Crystal; System; Theory; Remark; Bulk-referenced electron affinity (positive polarization face) [eV]; Bulk-based EA of the negatively polarized surface [eV]
a free-standing (001) film of 4 cation layers cut from polar orthorhombic (Pca21) HfO2; polar axis c, with 2 H2O taken up on each face and 1 × (H⁺ taken off on the positive face and H⁺ added on the negative face) per 26 Å² cell; r2SCAN+rVV10; "not checked against measurements; sensitive to the arrangement of H; the k-mesh can miss a band edge"; 1.08; 0.52